Computed values

## ordered MgS$_{0.2}$Se$_{0.2}$Te$_{0.6}$ (space group R3m, #160), uniaxial [0001] strain of -1.6%
r2SCAN meta-GGA results
lowest zone-center optical phonon frequency (negative if imaginary): 29.41 cm-1
orientationally averaged electronic relative permittivity ε$_{r}$,∞: 4.672
long-wavelength index of refraction (isotropic average): 2.162
double refraction (n$_{e}$ − n$_{o}$): -0.013

## NaLaVO4 (space group P4/nmm)
r2SCAN meta-GGA results
remark: not the ground state
lowest zone-center optical phonon frequency (negative if imaginary): 67.96 cm-1

## CuInSe$_{2}$ (space group P3m1, #156)
DFT-LDA results
lowest zone-center optical phonon frequency (negative if imaginary): 32.73 cm-1

## Hf$_{2}$BiN (space group P6$_{3}$/mmc, #194)
r2SCAN meta-GGA results
lowest zone-center optical phonon frequency (negative if imaginary): 57.56 cm-1

## YNbO$_{4}$ (space group P2/c, #13), uniaxial [100] strain of -2.4%
r2SCAN meta-GGA results
lowest zone-center optical phonon frequency (negative if imaginary): 131.7 cm-1

## CsI (space group P6$_{3}$/mmc, #194)
HSE06 hybrid DFT results
lowest zone-center optical phonon frequency (negative if imaginary): 35.88 cm-1

## Sn$_{2}$Si$_{2}$CGe$_{3}$ (space group Amm2, #38), -4.5% [001] uniaxial strain, lateral dimensions fixed
HSE06 hybrid DFT results
lowest zone-center optical phonon frequency (negative if imaginary): 45.73 cm-1

## LuNi$_{2}$Si$_{2}$ (space group I4/mmm, #139), uniaxial [100] strain of -1%
r2SCAN meta-GGA results
lowest zone-center optical phonon frequency (negative if imaginary): 139.7 cm-1

## ScZr$_{2}$ (space group I4/mmm, #139)
optB86b-vdW results
lowest zone-center optical phonon frequency (negative if imaginary): 78.07 cm-1

## Zn$_{3}$STe$_{2}$ (space group P$\bar{3}$m1, #164)
DFT (PBEsol) results
lowest zone-center optical phonon frequency (negative if imaginary): -41.86 cm-1

## Ca$_{3}$IrC$_{4}$ (space group C2/m, #12)
r2SCAN meta-GGA results
lowest zone-center optical phonon frequency (negative if imaginary): 98.40 cm-1

## SrGeF (space group R$\bar{3}$m, #166)
SOGGA11 results
remark: doubtful: it relaxed to a cell whose proportions differ from the given one's by over 8%
lowest zone-center optical phonon frequency (negative if imaginary): 68.61 cm-1

## Cu$_{2}$HfSTe$_{2}$ (space group C2/m, #12)
PET-OMat-S (machine-learned potential) results
lowest zone-center optical phonon frequency (negative if imaginary): 40.82 cm-1
lattice thermal conductivity (κ$_{xx}$ + κ$_{yy}$ + κ$_{zz}$)/3 at 300 K: 2.378 W/(m·K)
isotropic average of the lattice thermal conductivity tensor at 300 K in the absence of isotopic disorder: 2.396 W/(m·K)

## alpha-Co (space group P6$_{3}$/mmc, #194), uniaxial [1$\bar{1}$00] strain of +2%
DFT-LDA results
lowest zone-center optical phonon frequency (negative if imaginary): 165.2 cm-1

## Cu$_{2}$In (space group Cmcm, #63), 8 GPa
r2SCAN meta-GGA results
lowest zone-center optical phonon frequency (negative if imaginary): 91.54 cm-1

## Ti$_{2}$AgPdGa$_{2}$ (space group P$\bar{6}$m2, #187), 12 GPa
HSE06 hybrid DFT results
lowest zone-center optical phonon frequency (negative if imaginary): 82.61 cm-1

## ordered Sn$_{0.875}$Ge$_{0.125}$AsSe (space group P2, #3), 1 GPa
PET-OMat-S+D3(BJ) (machine-learned potential) results
lowest zone-center optical phonon frequency (negative if imaginary): 22.22 cm-1

## MgZr$_{2}$Ta (space group Cmmm, #65)
PET-MAD-S 1.6 (machine-learned potential) results
lowest zone-center optical phonon frequency (negative if imaginary): 69.95 cm-1

## B20 PtAl, (111) in-plane biaxial strain of +1.6%, no out-of-plane cell relaxation
r2SCAN meta-GGA results
lowest zone-center optical phonon frequency (negative if imaginary): 88.20 cm-1

## CsLaIn$_{2}$I$_{6}$ (space group R3, #146), under biaxial strain of +0.8% in the (0001) plane
DFT (PBEsol) results
lowest zone-center optical phonon frequency (negative if imaginary): 20.90 cm-1
orientationally averaged electronic relative permittivity ε$_{r}$,∞: 4.665
long-wavelength index of refraction (isotropic average): 2.160

## Mg$_{2}$Pb$_{2}$SnS$_{5}$ (space group R3m, #160), +2.4% [0001] uniaxial strain, lateral dimensions fixed
r2SCAN meta-GGA results
lowest zone-center optical phonon frequency (negative if imaginary): 29.98 cm-1

## Hf3Si2 (space group P4/mbm), -1% biaxial strain in the (110) plane
MACE-MPA-0 (machine-learned potential) results
lowest zone-center optical phonon frequency (negative if imaginary): 82.53 cm-1

## HfRuTiSi$_{2}$ (space group I$\bar{4}$m2, #119), keeping the HfRuNiSi$_{2}$ lattice
r2SCAN meta-GGA results
lowest zone-center optical phonon frequency (negative if imaginary): 131.9 cm-1

## Sn$_{2}$CN$_{4}$ (space group Aea2, #41), uniaxial [001] strain of +1.2%
r2SCAN meta-GGA results
lowest zone-center optical phonon frequency (negative if imaginary): 37.69 cm-1
orientationally averaged electronic relative permittivity ε$_{r}$,∞: 4.058
long-wavelength index of refraction (isotropic average): 2.015